Calculated properties

monoclinic AgAu5Sb6 (C2/m, monoclinic); r²SCAN; zz component of the Ag electric-field-gradient tensor in its principal axis system: 0.89 ×10²¹ V/m²
SnSTe (Te content 25%) (Pnma, orthorhombic), disordered solid solution; HSE06; band gap to the lowest conduction state at the zone centre (Γ): 1.32 eV
tetragonal Ba2PtGa7 (P-4m2, tetragonal); r²SCAN; zz component of the Pt electric-field-gradient tensor in its principal axis system: 4.26 ×10²¹ V/m²; platinum electric field gradient (EFG) asymmetry parameter: 0.00
Fm-3m HfC(100) on Cmmm Ta5B6(010); r2SCAN+rVV10; work of separation per unit area: 5.97 J/m2; Φ(HfC) − Φ(Ta5B6): -0.20 eV
tetragonal cadmium telluromolybdate (P-421m, tetragonal), Mo antisite on the Te site (Mo(Te)), optimal growth conditions for forming the defect; r2SCAN+rVV10 with HSE06 band edges (remark: further charges may be stable); formation energy E_f of the defect with charge +1 for a Fermi level at the top of the valence band: -0.34 eV
maricite-type AgMgVO4, Ni incorporated on the Mg sublattice (Ni(Mg)); r2SCAN with HSE06 band edges; E_CBM - E(0/-): 0.61 eV; E(-/2-) - E_VBM: 3.74 eV; E_CBM - E(-/2-): 0.07 eV
tetragonal Sm5Ga3 (P4/ncc, tetragonal); r²SCAN; formation energy from the elements: -0.56 eV/atom
tetragonal V2CuAu (P4mm, tetragonal); r2SCAN+SOC; MAE per unit volume: 0.87 MJ/m³; magnetocrystalline anisotropy energy: 0.16 meV per magnetic atom
fergusonite lanthanum orthoniobate (C2/c, monoclinic), Cr incorporated on the Nb sublattice (Cr(Nb)), optimal growth conditions for forming the defect; r2SCAN with HSE06 band edges; defect formation energy at mid-gap: 0.37 eV
monoclinic BaCoGa (P21/m, monoclinic); r2SCAN+SOC; MAE per unit volume: 0.033 MJ/m³; magnetocrystalline anisotropy energy: 0.018 meV per magnetic atom
Pd5Pt2Au2 (P-1); r²SCAN; zz component of the Pt electric-field-gradient tensor in its principal axis system: 2.88 ×10²¹ V/m²; platinum electric field gradient (EFG) asymmetry parameter: 0.50; zz component of the Au electric-field-gradient tensor in its principal axis system: 0.91 ×10²¹ V/m²; gold electric field gradient (EFG) asymmetry parameter: 0.96; magnitude of C_Q(Au): 12.1 MHz; highest zero-field quadrupole resonance frequency of the Au nuclei: 6.90 MHz
yavapaiite-type BaGe(PO4)2, native Ba interstitial (Ba(i)); r2SCAN with HSE06 band edges (remark: further charges may be stable); E(2+/0) - E_VBM: 4.11 eV; E_CBM - E(2+/0): 2.43 eV